{"compound": "2H beta-copper(I) thiocyanate", "method": "r²SCAN", "remark": "signs depend on the cell's orientation", "piezoelectric stress coefficient e15 [C/m²]": 0.02, "piezoelectric stress coefficient e31 [C/m²]": -0.04, "piezoelectric stress coefficient e33 [C/m²]": -0.06}
{"compound": "tungsten ditelluride", "space_group": "R3m", "method": "r2SCAN+rVV10 and r2SCAN", "remark": "signs depend on the cell's orientation", "piezoelectric stress coefficient e15 [C/m²]": 0.04, "piezoelectric stress coefficient e22 [C/m²]": -0.43, "piezoelectric stress coefficient e31 [C/m²]": 0.00, "piezoelectric stress coefficient e33 [C/m²]": 0.10}
{"compound": "GaAlO3", "space_group": "R32", "method": "r²SCAN", "remark": "signs depend on the cell's orientation", "piezoelectric stress coefficient e11 [C/m²]": -0.26, "piezoelectric stress coefficient e14 [C/m²]": 0.00}
{"compound": "Te2SO7", "space_group": "Pmn2_1", "method": "r2SCAN+rVV10 and r2SCAN", "remark": "signs depend on the cell's orientation", "piezoelectric stress coefficient e15 [C/m²]": 0.16, "piezoelectric stress coefficient e24 [C/m²]": 0.12, "piezoelectric stress coefficient e31 [C/m²]": 0.71, "piezoelectric stress coefficient e32 [C/m²]": 0.53, "piezoelectric stress coefficient e33 [C/m²]": 0.95}
{"compound": "potassium nickel phosphate", "space_group": "Pna2_1", "method": "r2SCAN+U and HSE06", "remark": "signs depend on the cell's orientation", "piezoelectric stress coefficient e15 [C/m²]": -0.05, "piezoelectric stress coefficient e24 [C/m²]": -0.03, "piezoelectric stress coefficient e31 [C/m²]": -0.06, "piezoelectric stress coefficient e32 [C/m²]": -0.14, "piezoelectric stress coefficient e33 [C/m²]": 0.33}
{"compound": "gallium arsenate", "space_group": "C222_1", "method": "r²SCAN", "remark": "signs depend on the cell's orientation", "piezoelectric stress coefficient e14 [C/m²]": -0.22, "piezoelectric stress coefficient e25 [C/m²]": -0.20, "piezoelectric stress coefficient e36 [C/m²]": -0.03}
{"compound": "Ag3VSe4", "space_group": "P-43m", "method": "r2SCAN+rVV10 and r2SCAN", "remark": "signs depend on the cell's orientation", "piezoelectric stress coefficient e14 [C/m²]": -0.11}
{"compound": "Zn2GeS4", "space_group": "I-42m", "method": "r²SCAN", "remark": "signs depend on the cell's orientation", "piezoelectric stress coefficient e14 [C/m²]": 0.08, "piezoelectric stress coefficient e36 [C/m²]": 0.18}
{"compound": "nickel cobalt pyrophosphate", "space_group": "C2", "method": "r2SCAN+U and HSE06", "remark": "signs depend on the cell's orientation", "piezoelectric stress coefficient e14 [C/m²]": 0.05, "piezoelectric stress coefficient e16 [C/m²]": 0.44, "piezoelectric stress coefficient e21 [C/m²]": -0.09, "piezoelectric stress coefficient e22 [C/m²]": 0.01, "piezoelectric stress coefficient e23 [C/m²]": -0.09, "piezoelectric stress coefficient e25 [C/m²]": -0.05}
{"compound": "ZnTiAs2O6", "space_group": "Cm", "method": "r²SCAN", "remark": "signs depend on the cell's orientation", "piezoelectric stress coefficient e11 [C/m²]": -0.42, "piezoelectric stress coefficient e12 [C/m²]": 0.91, "piezoelectric stress coefficient e13 [C/m²]": -0.02, "piezoelectric stress coefficient e15 [C/m²]": -0.61, "piezoelectric stress coefficient e24 [C/m²]": -0.79, "piezoelectric stress coefficient e26 [C/m²]": 0.71}
{"compound": "MgMn2SnO6", "space_group": "R3", "method": "r2SCAN+U and HSE06", "remark": "signs depend on the cell's orientation", "piezoelectric stress coefficient e11 [C/m²]": 0.47, "piezoelectric stress coefficient e14 [C/m²]": -0.22, "piezoelectric stress coefficient e15 [C/m²]": 0.21, "piezoelectric stress coefficient e22 [C/m²]": -0.01, "piezoelectric stress coefficient e31 [C/m²]": 0.16, "piezoelectric stress coefficient e33 [C/m²]": 0.42}
{"compound": "ZrSeS", "space_group": "P3m1", "method": "r2SCAN+rVV10 and r2SCAN", "remark": "signs depend on the cell's orientation", "piezoelectric stress coefficient e15 [C/m²]": -0.07, "piezoelectric stress coefficient e22 [C/m²]": -0.27, "piezoelectric stress coefficient e31 [C/m²]": -0.07, "piezoelectric stress coefficient e33 [C/m²]": -0.01}
{"compound": "Sr2Ti6O11N2", "space_group": "Cm", "method": "r²SCAN", "remark": "signs depend on the cell's orientation", "piezoelectric stress coefficient e11 [C/m²]": -0.56, "piezoelectric stress coefficient e12 [C/m²]": -0.09, "piezoelectric stress coefficient e13 [C/m²]": -1.11, "piezoelectric stress coefficient e15 [C/m²]": 0.19, "piezoelectric stress coefficient e24 [C/m²]": 0.28, "piezoelectric stress coefficient e26 [C/m²]": -0.44}
{"compound": "BiTa7O19", "space_group": "P-6c2", "method": "r²SCAN", "remark": "signs depend on the cell's orientation", "piezoelectric stress coefficient e22 [C/m²]": -0.62}
{"compound": "Ga3AsTeSe2", "space_group": "Cm", "method": "r2SCAN+rVV10 and r2SCAN", "remark": "signs depend on the cell's orientation", "piezoelectric stress coefficient e11 [C/m²]": 0.07, "piezoelectric stress coefficient e12 [C/m²]": 0.09, "piezoelectric stress coefficient e13 [C/m²]": 0.00, "piezoelectric stress coefficient e15 [C/m²]": 0.13, "piezoelectric stress coefficient e24 [C/m²]": 0.16, "piezoelectric stress coefficient e26 [C/m²]": 0.11}
{"compound": "Zr3O3N2", "space_group": "Cm", "method": "r²SCAN", "remark": "signs depend on the cell's orientation", "piezoelectric stress coefficient e11 [C/m²]": -0.01, "piezoelectric stress coefficient e12 [C/m²]": -0.16, "piezoelectric stress coefficient e13 [C/m²]": -0.21, "piezoelectric stress coefficient e15 [C/m²]": -0.02, "piezoelectric stress coefficient e24 [C/m²]": -0.14, "piezoelectric stress coefficient e26 [C/m²]": -0.07}
{"compound": "Mg4P6N12S", "space_group": "I-43m", "method": "r²SCAN", "remark": "signs depend on the cell's orientation", "piezoelectric stress coefficient e14 [C/m²]": 0.29}
{"compound": "GaCrMoO6", "space_group": "P4_2nm", "method": "r2SCAN+U and HSE06", "remark": "signs depend on the cell's orientation", "piezoelectric stress coefficient e15 [C/m²]": -0.52, "piezoelectric stress coefficient e31 [C/m²]": -0.31, "piezoelectric stress coefficient e33 [C/m²]": -0.03}
{"compound": "La3ZnAlS7", "space_group": "P6_3", "method": "r²SCAN", "remark": "signs depend on the cell's orientation", "piezoelectric stress coefficient e14 [C/m²]": 0.00, "piezoelectric stress coefficient e15 [C/m²]": 0.14, "piezoelectric stress coefficient e31 [C/m²]": 0.23, "piezoelectric stress coefficient e33 [C/m²]": -1.22}
{"compound": "Tl3AsS3", "space_group": "R3m", "method": "r2SCAN+rVV10 and r2SCAN", "remark": "signs depend on the cell's orientation", "piezoelectric stress coefficient e15 [C/m²]": 0.30, "piezoelectric stress coefficient e22 [C/m²]": -0.12, "piezoelectric stress coefficient e31 [C/m²]": 0.19, "piezoelectric stress coefficient e33 [C/m²]": 0.69}
{"compound": "FeCr2SeS3", "space_group": "Cm", "method": "r2SCAN+U and HSE06", "remark": "signs depend on the cell's orientation", "piezoelectric stress coefficient e11 [C/m²]": 0.09, "piezoelectric stress coefficient e12 [C/m²]": 0.03, "piezoelectric stress coefficient e13 [C/m²]": -0.06, "piezoelectric stress coefficient e15 [C/m²]": -0.01, "piezoelectric stress coefficient e24 [C/m²]": 0.00, "piezoelectric stress coefficient e26 [C/m²]": -0.14}
{"compound": "CuNi2TeO6", "space_group": "P1", "method": "r2SCAN+U and HSE06", "remark": "signs depend on the cell's orientation", "piezoelectric stress coefficient e11 [C/m²]": 0.21, "piezoelectric stress coefficient e12 [C/m²]": -0.12, "piezoelectric stress coefficient e13 [C/m²]": 0.09, "piezoelectric stress coefficient e14 [C/m²]": 0.06, "piezoelectric stress coefficient e15 [C/m²]": -0.15, "piezoelectric stress coefficient e16 [C/m²]": -0.08}
{"compound": "In2Se5", "space_group": "Cc", "method": "r2SCAN+rVV10 and r2SCAN", "remark": "signs depend on the cell's orientation", "piezoelectric stress coefficient e11 [C/m²]": 0.37, "piezoelectric stress coefficient e12 [C/m²]": -0.26, "piezoelectric stress coefficient e13 [C/m²]": -0.15, "piezoelectric stress coefficient e15 [C/m²]": -0.07, "piezoelectric stress coefficient e24 [C/m²]": -0.02, "piezoelectric stress coefficient e26 [C/m²]": -0.16}
{"compound": "BaSrMgAsP", "space_group": "Cmc2_1", "method": "r2SCAN+rVV10 and r2SCAN", "remark": "signs depend on the cell's orientation", "piezoelectric stress coefficient e15 [C/m²]": 0.03, "piezoelectric stress coefficient e24 [C/m²]": 0.32, "piezoelectric stress coefficient e31 [C/m²]": -0.09, "piezoelectric stress coefficient e32 [C/m²]": 0.45, "piezoelectric stress coefficient e33 [C/m²]": -0.48}